DFT results

[SG4] quartz-type GeO2, (0001) biaxial strain, ε∥ = +3%, ε⊥ = 0: low-frequency dielectric constant = 6.1; vs experimental value: unstrained GeO2 (phase not stated): static permittivity 7.44 (in the basal plane, 298 K, infrared)
[r2SCAN] MgZnTiSnO6 (No. 146): low-frequency dielectric constant = 17.1
[PBEsol] Sc2O2S (No. 164): low-frequency dielectric constant = 18.3
[PBEsol] CdTe (remark: doubtful): low-frequency dielectric constant = 12.0; vs experimental value: static permittivity 10.2 (zincblende, 300 K)
[r2SCAN] In2SnTe2S3 (No. 1) (remark: doubtful): low-frequency dielectric constant = 10.7
[PBEsol] RbNaZnS2 (C2/c), +1.8% shear strain between [010] and [100]: low-frequency dielectric constant = 10.4
[PBEsol] Li2Mg2AlGaO6 (No. 5): low-frequency dielectric constant = 13.7
[r²SCAN+D3(BJ)] BeLiVO4 (I-4): low-frequency dielectric constant = 7.2
[r2SCAN] Ba3Sc4O9 (No. 148): low-frequency dielectric constant = 25.5
[r2SCAN] Cs2TlVSe4 (No. 121): low-frequency dielectric constant = 11.5
[PBEsol] Ba2Sc2O5 (No. 12): low-frequency dielectric constant = 16.4
[r2SCAN] CdZn3S3Se (No. 160): low-frequency dielectric constant = 9.0